Simulation summary

According to ωB97X-D3(BJ), the silylation channel of the gas-phase SiH2I2 + SiH2Cl2 reaction leading to SiH2ISiHCl2 + HI has an entropy of reaction at 298 K and 1 bar of -4.9 J/(mol K) and a zero-point vibrational energy contribution to the heat of reaction of -8.4 kJ/mol.

At the ωB97X-D3(BJ) level, the gas-phase ligand exchange TiH3F + SiH4 → TiH4 + SiH3F shows an entropy of reaction at 298 K and 1 bar of 0.4 J/(mol K) and a zero-point vibrational energy contribution to the heat of reaction of -3.6 kJ/mol.

At the ωB97X-D3(BJ) level, the gas-phase reaction Nb(CH3)3Cl2 + HCOOH → Nb(HCOO)(CH3)3Cl + HCl shows an entropy of reaction at 298 K and 1 bar of -34.2 J/(mol K) and a zero-point vibrational energy contribution to the heat of reaction of -7.7 kJ/mol.

At the ωB97X-D3(BJ) level, Ru(CO)4 + HF → RuHF(CO)4 (gas phase, oxidative addition) shows an entropy of reaction at 298 K and 1 bar of -141.0 J/(mol K) and a zero-point vibrational energy contribution to the heat of reaction of 5.3 kJ/mol.

According to ωB97X-D3(BJ), the gas-phase ligand exchange Ga(CH3)3 + Al(N(CH3)2)3 → Ga(N(CH3)2)(CH3)2 + Al(N(CH3)2)2(CH3) has an entropy of reaction at 298 K and 1 bar of 13.3 J/(mol K) and a zero-point vibrational energy contribution to the heat of reaction of 1.2 kJ/mol.

According to ωB97X-D3(BJ), the gas-phase redistribution reaction SiH2Cl2 + SiH4 → 2 SiH3Cl has an entropy of reaction at 298 K and 1 bar of 10.0 J/(mol K) and a zero-point vibrational energy contribution to the heat of reaction of 2.1 kJ/mol.

At the PBE0-D3(BJ) level, the gas-phase reaction Co(Me-amd)3 + H2O → Co(OH)(Me-amd)2 + HMe-amd (Me-amd: N,N'-dimethylacetamidinato) (remark: not checked against measurements) shows a reaction entropy at 298 K and 1 bar of 70 J/(mol K).

At the ωB97X-D3(BJ) level, the gas-phase reaction AlH(CH3)2 + CH3CH2OH → AlH(CH3CH2O)(CH3) + CH4 shows an entropy of reaction at 298 K and 1 bar of -28.5 J/(mol K) and a zero-point vibrational energy contribution to the heat of reaction of 1.4 kJ/mol.

According to ωB97X-D3(BJ), the gas-phase abstraction ScCp2Cl + H → ScCp2 + HCl has an entropy of reaction at 298 K and 1 bar of 42.6 J/(mol K) and a zero-point vibrational energy contribution to the heat of reaction of 6.4 kJ/mol.